Simulation summary

CsNaO4Os in I-4, tetragonal (+1% uniaxial strain along [001]) was studied in HSE06, where its effective mass of electrons equals 4.46 mₑ. C6H12 in P21/c, monoclinic was studied in rVV10, where its effective mass of electrons equals 2.11 mₑ. cubic Hf3N4 in I-43d (+2.4% uniaxial strain along [111], other dimensions held) was studied in MGGAC, where its effective mass of electrons equals 0.42 mₑ. CuAuAl2S4 in I-4 (at 2 GPa) was studied in MVS, where its effective mass of electrons equals 0.25 mₑ. Within PBEsol, SrSiV2O8 in P-3m1 (remark: doubtful: the cell's symmetry or starting geometry may have kept it from a lower structure) is found to have an effective mass of electrons of 3.44 mₑ. Within HSE06, SrPbLa2CoTe2O12 in R3 (on the lattice of BaSrLa2CoTe2O12) is found to have an effective mass of electrons of 0.71 mₑ. Within AM05, Cd4SSe2Te in I-42m, tetragonal is found to have an effective mass of electrons of 0.07 mₑ. Ba2MgSeO6 in Fm-3m was studied in OFR2, where its effective mass of electrons equals 0.29 mₑ. MgO2 in Pa-3, cubic was studied in r2SCAN+D4, where its effective mass of electrons equals 2.01 mₑ. Within HSE06+D3, Pt2S3Se3Sn in P3m1, trigonal (-2.4% biaxial strain in the (0001) plane) is found to have an effective mass of electrons of 0.48 mₑ. Within PBEsol, Ag2BrClI4 in Pm, monoclinic is found to have an effective mass of electrons of 0.47 mₑ. Br3KPb in Pnma, orthorhombic was studied in SCAN, where its effective mass of electrons equals 0.66 mₑ. Within HSE06, LiRhSbY in F-43m, cubic is found to have an effective mass of electrons of 0.33 mₑ. LiNbO3-type MgTiO3 in R3c (+2% biaxial strain in the (0001) plane, other dimensions held) was studied in r2SCAN+rVV10 (remark: doubtful), where its effective mass of electrons equals 2.00 mₑ. C2H6Hg2O6Se2 in C2/c, monoclinic (at 6 GPa) was studied in LDA, where its effective mass of electrons equals 0.44 mₑ. Au2InLaO4 in C2/m, monoclinic was studied in r²SCAN, where its effective mass of electrons equals 0.45 mₑ. InO6PbSbSr in F-43m, cubic was studied in LDA, where its effective mass of electrons equals 0.24 mₑ. Within r²SCAN, CsRhSe2 in R-3m, rhombohedral is found to have an effective mass of electrons of 0.33 mₑ. Within r²SCAN, Mg2O5Sc2 in P63/mmc, hexagonal is found to have an effective mass of electrons of 0.78 mₑ. Within PBEsol, CuGaSe3Zn in Cc, monoclinic (remark: doubtful: the gap is so narrow that the bands may be inverted) is found to have an effective mass of electrons of 0.04 mₑ. Within r2SCAN+D3(BJ), O3S in P-421c, tetragonal (at 4 GPa) is found to have an effective mass of electrons of 0.73 mₑ. Ca4Sn2S3O5 in Pm (-0.5% biaxial strain in the (001) plane) was studied in WC, where its effective mass of electrons equals 0.32 mₑ. Within mBJ, AlInS2Te2Zn in C2, monoclinic (remark: doubtful) is found to have an effective mass of electrons of 0.33 mₑ. F6HgP6Zn2 in C2/m, monoclinic was studied in r2SCAN+rVV10, where its effective mass of electrons equals 0.33 mₑ. O9Pb2SnTi3 in P4/mmm, tetragonal was studied in PBEsol (remark: doubtful), where its effective mass of electrons equals 0.62 mₑ. CdS6Zn5 in R3, rhombohedral was studied in PBEsol, where its effective mass of electrons equals 0.16 mₑ. Within AK13, NiPt2Si3Ti3 in P3m1, trigonal (-2% uniaxial strain along [11-20]) (remark: doubtful) is found to have an effective mass of electrons of 0.54 mₑ. Within r2SCAN+D3(BJ), Cl6InTl in C2, monoclinic (-1.2% biaxial strain in the (001) plane) is found to have an effective mass of electrons of 0.84 mₑ. Within r²SCAN, Cd6HgTe7 in R3m, rhombohedral is found to have an effective mass of electrons of 0.07 mₑ. Ir2Sb2TaY in Pmn21, orthorhombic was studied in mBEEF, where its effective mass of electrons equals 0.67 mₑ. Al2As6Ga5InP2 in Fmm2, orthorhombic (-4.5% biaxial strain in the (001) plane, other dimensions held) was studied in r²SCAN, where its effective mass of electrons equals 0.36 mₑ. Within EV93, PbTe4Zn3 in P-43m, cubic (remark: doubtful: the gap is so narrow that the bands may be inverted) is found to have an effective mass of electrons of 0.17 mₑ.